r2SCAN with semicore states predicts that a Ga atom (bonded to 4 O at 1.83 to 1.86 Å) in amorphous Ga-Zn oxide (Ga:Zn = 2:1) (defect-free, quenched sample 5) (remark: such values missed their lab check; a learned potential made the glass) has a quadrupole coupling C_Q of ⁷¹Ga of -8.1 MHz.